Calculated properties

formula; case; theory; remark; reaction energy for chemisorption from the gas, with reaction at the surface (negative = exothermic) [eV]
adsorbed RuO4 on the Si0.5Ge0.5(100)-2×1 surface with singly Cl-terminated dimers (one Cl per dimer atom); coverage 0.82 per nm², reacted: split into RuO2 (on Ge and Si), O (on Ge and Si) and O (on Si), 2 Ru-O bonds opened; r2SCAN+rVV10; "not checked against measurements; one random arrangement of the alloy; other products may be lower"; -5.78
MeSO3H adsorbed on bare W(110); coverage 0.88 per nm², reacted: split into CH3SO2 (on W) and OH (on W), 1 S-O bond opened; r2SCAN+rVV10; "this method missed its lab check; other products may be lower"; -4.48
SiMe3(NMe2) adsorbed on bare AlN(10-10); coverage 1.08 per nm², reacted: split into SiC4H12N (on Al and N) and CH3 (on Al), 1 Si-C bond opened; HSE06-D3//r2SCAN+rVV10; "not checked against measurements; other products may be lower"; -4.09
MeCHO adsorbed on amorphous Si2N2O with 1.7 NH2, 3.4 OH and 3.4 NH per nm²; coverage 0.85 per nm², reacted: C2H6NO (with NH2 from the surface, on Si); HSE06-D3//r2SCAN+rVV10; "not checked against measurements; one small patch, and a learned potential made the glass; the surface is metastable, as it has a lower form; other products may be lower"; -1.36
SiCl4 on the Ti-ended clean TiN(111) slab; coverage 1.08 per nm², reacted: split into SiCl (on Ti) and 3 × Cl (on Ti), 3 Si-Cl bonds opened; vdW-DF2; "the same calculation in r2SCAN+rVV10 missed its lab check; other products may be lower"; -7.74
HI adsorbed on amorphous Al2O3 with 7.2 OH per nm²; coverage 0.90 per nm², reacted: split into I (unbound) and H (on O), 1 I-H bond opened; ωB97M-V//r2SCAN+rVV10; "not checked against measurements; one small patch, and a learned potential made the glass; the surface is metastable, as it has a lower form; other products may be lower"; -1.45
trisilylamine adsorbed on bare Cu2O(111); coverage 0.81 per nm², reacted: split into Si3NH8 (on Cu and O) and H (on Cu), 1 Si-H bond opened; HSE06-D3//r2SCAN+rVV10; "not checked against measurements; the surface is metastable, as it has a lower form; other products may be lower"; -3.40
AlEt3 adsorbed on β-Si3N4(0001) with 6.0 F and 6.0 NH per nm²; coverage 0.67 per nm², reacted: split into AlC4H10F (with F from the surface, on F) and C2H5 (on Si), 1 Al-C bond opened; HSE06-D3//r2SCAN+rVV10; "not checked against measurements; counts from the monomer, though the vapour can be largely dimers; other products may be lower"; -1.37
1,3-dimethylimidazol-2-ylidene adsorbed on Si(100)-(2×1), with one OH and one H on each dimer, and every OH on the same side of the row; coverage 0.85 per nm², reacted: C5H9N2 (with H from the surface, unbound); r2SCAN+rVV10; "not checked against measurements; other products may be lower"; -1.25
HfCl4(ads) on a-SiO2, Si-CH3 site density 4.1 /nm²; coverage 0.69 per nm², reacted: split into HfCl3 (on O) and Cl (on Si), 1 Hf-Cl bond opened; r2SCAN+rVV10; "not checked against measurements; one small patch, and a learned potential made the glass; other products may be lower"; -1.33
PH3/β-Mo2N(001) (clean surface); coverage 0.69 per nm², reacted: split into PH (on Mo) and 2 × H (on Mo), 2 P-H bonds opened; RPBE; "the same calculation in r2SCAN+rVV10 missed its lab check; the surface is metastable, as it has a lower form; other products may be lower"; -2.34
PhSH adsorbed on bare Ru(0001); coverage 0.99 per nm², reacted: split into C6H5S (on Ru) and H (on Ru), 1 S-H bond opened; r2SCAN+rVV10; "this method missed its lab check; other products may be lower"; -5.08